First-principles data

Task: estimate the PBEsol result for Zn₂Ta in Cmmm, no. 65 (under uniaxial strain of -0.8% in the [001] direction).
Answer: cell volume per atom 15.0 Å^3/atom

Q: What does PBE give for HfBa₄O₆ in R3̄c, no. 167 ((0001) biaxial strain, ε = +0.5%)?
A: The cell volume per atom is 18.7 Å^3/atom.

Task: estimate the PET-OMat-S (machine-learned potential) result for MnFeNaO₄ in Imma, no. 74 (under uniaxial strain of -1.5% in the [001] direction).
Answer: cell volume per atom 11.6 Å^3/atom

Q: What does PET-OMat-S (machine-learned potential) give for ZnNiSe₂ in R3̄m, no. 166 ((0001) biaxial strain, ε = -1.6%)?
A: The cell volume per atom is 17.1 Å^3/atom.